{"compound": "ordered Sn₀.₂₅Ge₀.₇₅", "space_group": "P1, #1", "system": "neutral Sn vacancy (next to 1 Ge and 3 Sn), 24-atom host supercell, Sn-rich regime", "method": "PBEsol", "formation energy [eV]": 0.89}
{"compound": "Ca₃AsCl₃", "space_group": "Pm3̄m, #221", "system": "O-for-Cl substitution, 1 out of 12", "method": "r2SCAN", "substitution energy [eV]": 1.29}
{"compound": "ordered In₀.₅Ga₀.₅N", "space_group": "P4̄m2, #115", "method": "PBEsol", "lattice constant a [Å]": 3.337, "lattice constant c [Å]": 4.784}
{"compound": "ferroelectric LiTaO₃(112̄0)", "system": "7.7 Å thick", "method": "PBE0@PBE", "electron affinity [eV]": 2.95}
{"compound": "LiCdPO4", "space_group": "C2", "system": "Tl substituting for Cd, under +1.6% of biaxial strain in the (110) plane, 1 in 5", "method": "HSE06@PBE", "calculated widest gap near the Fermi level [eV]": 2.159, "calculated gap between filled and empty levels [eV]": 1.109, "net spin moment of the cell [μB]": 1, "largest spin moment on one atom [μB]": 0.224}
{"compound": "GaAl5P3As3", "space_group": "P3m1", "system": "neutral Ga-on-Al antisite (site 3 of 5), 48-atom cell, from the pure elements", "method": "r2SCAN", "formation energy [eV]": 0.38}
{"compound": "ordered Hf₀.₅Ti₀.₅O₂(001)", "space_group": "P2/c, #13", "system": "5.0 Å thick", "method": "HSEsol", "electron affinity [eV]": 2.67}
{"compound": "dolomite-type Mg₀.₅Cd₀.₅CO₃", "space_group": "R3̄, #148", "system": "Ga-for-Mg substitution, 1 out of 4", "method": "PBEsol", "calculated widest gap near the Fermi level [eV]": 3.203, "calculated gap between filled and empty levels [eV]": 0.000}
{"compound": "Al₆As₄SbP", "space_group": "Cm, #8", "method": "LDA", "remark": "doubtful: it includes the strain energy of another functional's geometry", "formation energy [eV/atom]": -0.43}
{"compound": "Pt₃SeS₅", "space_group": "P3m1, #156", "system": "neutral S antisite on the Se site, periodic cell with 36 atoms", "method": "PBE+D3(BJ)", "density of states within about 0.4 eV of the Fermi level [states/eV per atom]": 0.141}
{"compound": "ordered Hg₀.₄Zn₀.₆S₀.₈Se₀.₂", "space_group": "Imm2, #44", "method": "PBEsol", "transverse speed of sound in a polycrystal [km/s]": 1.983, "elastic Debye temperature [K]": 236.5}
{"compound": "fluorite-type NiSi₂", "system": "neutral Ni antisite on the Si site, periodic cell with 24 atoms", "method": "PBE", "mean outward shift of the defect site's first shell of neighbours [Å]": 0.099, "largest shift of a host atom [Å]": 0.118}
{"compound": "In₂GaSe₂S", "space_group": "Cm, #8", "method": "PBE+D3(BJ)", "lattice constant a [Å]": 19.81, "lattice constant b [Å]": 3.886, "lattice constant c [Å]": 9.343, "density [g/cm³]": 5.051, "mean distance to the nearest neighbour [Å]": 2.526, "β of the conventional cell [°]": 116.5}
{"compound": "IrSbS", "space_group": "Pmn2₁, #31", "method": "PBE0@PBE", "calculated band gap [eV]": 1.79}
{"compound": "Ga₄AlN₃P₂", "space_group": "R3m, #160", "method": "MACE-MPA-0 (machine-learned potential)", "volume [Å³/atom]": 14.7}
{"compound": "NbMoCN", "space_group": "P3m1", "system": "neutral Mo vacancy, 36-atom cell", "method": "PBE", "mean outward shift of the defect site's first shell of neighbours [Å]": 0.113, "largest shift of a host atom [Å]": 0.143}